Computed values

We ran r²SCAN+rVV10 on a freestanding (100)-oriented monoclinic Hf$_{0.5}$Zr$_{0.5}$O$_2$ (P21/c) thin film with a thickness of 12 cation layers (bare, with alternating planes of hafnium and zirconium) (remark: not checked against measurements) and found that its mean cation Bader charge Q$_B$ in cation layer 1 from the surface, averaged over the upper and lower faces is 2.57 e, its mean cation Bader charge Q$_B$ in cation layer 2 from the surface, averaged over the upper and lower faces is 2.65 e, its mean cation Bader charge Q$_B$ in cation layer 3 from the surface, averaged over the upper and lower faces is 2.66 e, its mean cation Bader charge Q$_B$ in cation layer 4 from the surface, averaged over the upper and lower faces is 2.66 e, its mean cation Bader charge Q$_B$ in cation layer 5 from the surface, averaged over the upper and lower faces is 2.66 e and its mean cation Bader charge Q$_B$ in cation layer 6 from the surface, averaged over the upper and lower faces is 2.66 e.
When a vacuum-separated HfO$_2$ (011) slab containing 12 cation planes and constructed from the nonpolar orthorhombic structure (space group Pbcn) (indices in the a, b, c = 4.9, 5.7, 5.2 Å setting, adsorbate-free) is calculated with r²SCAN+rVV10 (remark: not checked against measurements), the mean cation Bader charge Q$_B$ in cation layer 1 from the surface, averaged over the upper and lower faces is 2.56 e, the mean cation Bader charge Q$_B$ in cation layer 2 from the surface, averaged over the upper and lower faces is 2.63 e, the mean cation Bader charge Q$_B$ in cation layer 3 from the surface, averaged over the upper and lower faces is 2.66 e, the mean cation Bader charge Q$_B$ in cation layer 4 from the surface, averaged over the upper and lower faces is 2.66 e, the mean cation Bader charge Q$_B$ in cation layer 5 from the surface, averaged over the upper and lower faces is 2.66 e and the mean cation Bader charge Q$_B$ in cation layer 6 from the surface, averaged over the upper and lower faces is 2.67 e.
When a vacuum-separated ZrO$_2$ (100) slab containing 6 cation planes and constructed from the nonpolar orthorhombic structure (space group Pbcn) (Miller indices referred to a 5.0 × 5.6 × 5.2 Å cell, 2 H$_2$O adsorbed per 29 Å² surface cell on each side) is calculated with r²SCAN+rVV10 (remark: not checked against measurements; the Pbcn crystal isn't quite a minimum), the mean cation Bader charge Q$_B$ in cation layer 1 from the surface, averaged over the upper and lower faces is 2.70 e, the mean cation Bader charge Q$_B$ in cation layer 2 from the surface, averaged over the upper and lower faces is 2.68 e and the mean cation Bader charge Q$_B$ in cation layer 3 from the surface, averaged over the upper and lower faces is 2.68 e.